According to HSE06 (partly with r2SCAN force constants) + T-matrix and Boltzmann transport, a silver dopant on a zinc site in ZnInGaO4 (R3m) (ordered host, defect charge +1, defect density 1E20/cm³, carrier scattering of phonons omitted, direction-averaged) (remark: the same calculation in r2SCAN missed its lab check on dopants that give free carriers; the real, disordered material conducts heat much less well) has a lattice thermal conductivity at 300 K (with only the defect's mass change) of 22.8 W/(m K).